r²SCAN run on La4GaSb (C2/c) finished: heat of formation = -0.72 eV/atom
WC run on trigonal sodium hexafluorotitanate (Na₂TiF₆) (P3̄1m) (remark: doubtful: it includes the strain energy of another functional's geometry) finished: heat of formation = -3.24 eV/atom
MACE-MPA-0+D3(BJ) (machine-learned potential) run on monoclinic PtSn₂S₆ (C2/m) finished: heat of formation = -0.52 eV/atom
MACE-MPA-0 (machine-learned potential) run on orthorhombic SnZrTe₄ (Imma) finished: heat of formation = -0.51 eV/atom
PET-OMAD-S (machine-learned potential) run on In3GaScAlP6 (C2) finished: heat of formation = -0.39 eV/atom
HSE06 run on tetragonal AlCo₂Zr₂ (P4/mbm) (remark: doubtful: it includes the strain energy of another functional's geometry) finished: heat of formation = -0.19 eV/atom
MS2 run on Mg5MnS6 (C2/m) (remark: doubtful: it includes the strain energy of another functional's geometry) finished: heat of formation = -1.44 eV/atom
PET-OMat-S (machine-learned potential) run on tetragonal RhIrTi₄ (P4/mmm) finished: heat of formation = -0.66 eV/atom
r2SCAN+rVV10 run on monoclinic AgLa₂Si (P2₁/m) finished: heat of formation = -0.50 eV/atom
LDA run on rhombohedral Ir₃CoTi₂ (R3̄m) (remark: doubtful: it includes the strain energy of another functional's geometry) finished: heat of formation = -0.43 eV/atom
PET-OMAD-S+D3(BJ) (machine-learned potential) run on In2AlGa3Se6 (Cm) finished: heat of formation = -0.48 eV/atom
r2SCAN+D3(BJ) run on monoclinic Ti₂Hf₂Se₇Te (Pm), two-dimensional (2D) nanosheet, 1-layer-thick film finished: heat of formation = -1.25 eV/atom
MACE-MPA-0 (machine-learned potential) run on monoclinic In₃Rh₂La₂ (C2/m) finished: heat of formation = -0.66 eV/atom
PET-OMat-S (machine-learned potential) run on orthorhombic InSc₃N₄ (Pmmn) finished: heat of formation = -1.39 eV/atom
HSE06 run on tetragonal GaPtNb₆ (I4/mmm) (remark: doubtful: it includes the strain energy of another functional's geometry) finished: heat of formation = -0.30 eV/atom
r2SCAN+SOC run on monoclinic SnRhY₂ (P2₁/m) (remark: doubtful: it includes the strain energy of another functional's geometry) finished: heat of formation = -0.88 eV/atom